Within WC, Au9InSb2 (P-3m1) is found to have a calculated band gap of 0.00 eV.
Within r²SCAN+D3(BJ), In2Ga2TeSe5 (Cm) is found to have a volume of 26.8 Å³ per atom.
MgHgZnSSe2 (Cc) was studied in PBEsol, where its bulk modulus equals 57 GPa.
Rb3ClBr2 (P-3m1) was studied in PBEsol+SOC, where its mean electron mass equals 0.38 electron masses.
Within DD-r²SCANH, LiAg3TiSe4 (P-43m) is found to have a calculated smallest direct gap of 2.822 eV.
BaLaNO (R3m) (+1.5% biaxial strain in the (10-10) plane, other dimensions held) was studied in r2SCAN, where its lowest optical phonon at the zone centre (negative if imaginary) equals 51.88 cm⁻¹.
Within HSE06, Ca2PtAu3 (R-3m) is found to have an energy of formation of -0.71 eV per atom.
Ga5Al2SbAs6 (R3m) was studied in PBEsol (remark: without LO-TO splitting), where its top optical phonon equals 368 cm⁻¹.
BaNi2P2 (I4/mmm) was studied in HSE12 (remark: doubtful: it relaxed to a cell whose proportions differ from the given one's by over 8%), where its calculated band gap equals 0.00 eV. Measurements on it find a band gap of 0 eV (122 type, a metal, no gap).
Within r2SCAN, PtAg3 (Pm-3m) (+2% biaxial strain in (111), no Poisson relaxation) (remark: without LO-TO splitting) is found to have a top optical phonon of 160 cm⁻¹.
Within PET-OMAD-S (machine-learned potential), AuIn2 (Fm-3m) (under uniaxial strain of +0.8% in the [111] direction) (remark: without LO-TO splitting) is found to have a top optical phonon of 117 cm⁻¹.
MgV2Ga4 (I4/mmm) was studied in LDA, where its density of states within about 0.2 eV of the Fermi level equals 0.529 states/eV per atom.
Within r2SCAN, GdYO2F2 (C2/m) is found to have a bulk modulus of 143 GPa.
Within HSE06+D3, YSeI (Pmmn) (-2% biaxial strain parallel to (001)) is found to have a calculated smallest direct gap of 3.023 eV, an energy relative to the unstrained cell of 7.199 meV/atom and a mean in-plane stress, positive in tension of -1.615 GPa.
hydrogen iodide (HI) (Cmc21) (at a pressure of 1 GPa) was studied in r²SCAN+D3(BJ), where its calculated band gap equals 3.01 eV.
Hf2Ti2N3 (Imm2) was studied in HSE06 (remark: doubtful: it includes the strain energy of another functional's geometry), where its energy of formation equals -1.55 eV per atom.